[r²SCAN+U] NbV2O6 (P1): MFP above which phonons contribute half of κL at 300 K from the Boltzmann transport equation with r²SCAN+U = 39.4 nm, four-phonon scattering fraction for heat-carrying modes at 300 K from the Boltzmann transport equation with r2SCAN+U = 3.2 %
[r²SCAN+U] Co(VO)2(PO4)2 (P21/c): MFP above which phonons contribute half of κL at 300 K from the Boltzmann transport equation with r²SCAN+U = 34.5 nm, four-phonon scattering fraction for heat-carrying modes at 300 K from the Boltzmann transport equation with r2SCAN+U = 7.3 %
[r²SCAN+U] MgCrF6 (R-3): MFP above which phonons contribute half of κL at 300 K from the Boltzmann transport equation with r²SCAN+U = 18.1 nm, four-phonon scattering fraction for heat-carrying modes at 300 K from the Boltzmann transport equation with r2SCAN+U = 12.5 %
[r²SCAN+U] NiGeO2 (P1): MFP above which phonons contribute half of κL at 300 K from the Boltzmann transport equation with r²SCAN+U = 21.0 nm, four-phonon scattering fraction for heat-carrying modes at 300 K from the Boltzmann transport equation with r2SCAN+U = 25.4 %
[r²SCAN+U] Ni6O7 (P-1): MFP above which phonons contribute half of κL at 300 K from the Boltzmann transport equation with r²SCAN+U = 48.3 nm, four-phonon scattering fraction for heat-carrying modes at 300 K from the Boltzmann transport equation with r2SCAN+U = 3.2 %
[r²SCAN+U] γ-Cu2V2O7: MFP above which phonons contribute half of κL at 300 K from the Boltzmann transport equation with r²SCAN+U = 25.3 nm, four-phonon scattering fraction for heat-carrying modes at 300 K from the Boltzmann transport equation with r2SCAN+U = 16.7 %, κL/κL,bulk for 50 nm grains at 300 K (r2SCAN+U) = 71.6 %
[r²SCAN+U] Mg8Mn3O11 (R-3m): MFP above which phonons contribute half of κL at 300 K from the Boltzmann transport equation with r²SCAN+U = 10.4 nm, four-phonon scattering fraction for heat-carrying modes at 300 K from the Boltzmann transport equation with r2SCAN+U = 9.4 %
[r²SCAN+U] BeFe2O4 (Pnma): MFP above which phonons contribute half of κL at 300 K from the Boltzmann transport equation with r²SCAN+U = 59.6 nm, four-phonon scattering fraction for heat-carrying modes at 300 K from the Boltzmann transport equation with r2SCAN+U = 5.0 %